Calculated properties

HSE predicts that C on O's site next to Ti on Hf's site in monoclinic HfO2 in P21/c (remark: some electrons of C_O–Ti_Hf(-3) may be the host's own) has a net magnetic moment of the defect with charge -3 of 1 μB.
HSE predicts that B$_{\mathrm{Si}}$–N$_{\mathrm{O}}$ in quartz (silicon dioxide) in P3$_{2}$21 (remark: B_Si–N_O(+2) has rearranged away from the named sites; the host may rearrange around B_Si–N_O(+2)) has a net magnetic moment of the defect with charge +2 of 0 μB.
HSE gives Hf$_{\mathrm{Zr}}$–La$_{\mathrm{Zr}}$ in monoclinic zirconium dioxide in P2$_{1}$/c a net magnetic moment of the defect with charge +2 of 3 μB, a net magnetic moment of the defect with charge 0 of 1 μB and a net magnetic moment of the defect with charge -1 of 0 μB.
HSE predicts that Si$_{\mathrm{Al}}$–v$_{\mathrm{Al}}$ in theta-aluminum oxide (remark: the host may rearrange around Si_Al–v_Al(+1); another spin is within 0.1 eV) has a net magnetic moment of the defect with charge +1 of 3 μB.
HSE gives Al$_{\mathrm{Hf}}$–La$_{\mathrm{Hf}}$ in monoclinic ordered Hf$_{0.5}$Zr$_{0.5}$O$_{2}$ in Pc (chemically ordered alloy) (remark: the host may rearrange around Al_Hf–La_Hf(+1)) a net magnetic moment of the defect with charge +1 of 1 μB.
HSE gives C$_{\mathrm{i}}$–C$_{\mathrm{i}}$ in 4H-silicon carbide in P6$_{3}$mc a net magnetic moment of the defect with charge +2 of 0 μB, a net magnetic moment of the defect with charge +1 of 1 μB and a net magnetic moment of the defect with charge 0 of 0 μB.
HSE gives Zn$_{\mathrm{Si}}$–v$_{\mathrm{Si}}$ in silicon a net magnetic moment of the defect with charge 0 of 0 μB and a net magnetic moment of the defect with charge -1 of 1 μB.